Crystal; Symmetry; Method; Result
CeRbSi₂O₆; C2/c; r²SCAN+U; calculated smallest direct band-gap energy Eg,dir 2.09 eV
Pb3TeO4I2; Amm2; r2SCAN; "m*_DOS (electrons) 0.51 mₑ; electron effective density of states (Nc) at 300 K 9.1e+18 cm⁻³; splitting between the lowest and second-lowest conduction bands 0.22 eV; hole effective mass 1.2 mₑ; density of states effective mass of holes 4.4 mₑ; effective density of states for holes at T = 300 K 2.3e+20 cm⁻³"